{"formula": "Ga4Al4NAs7", "sg": "R3m, no. 160", "xc": "PET-OMat-S (machine-learned potential)", "formation energy [eV/atom]": -0.33}
{"formula": "KAuO", "sg": "I4/mmm, no. 139", "xc": "DFT-PBEsol", "formation energy [eV/atom]": -0.85}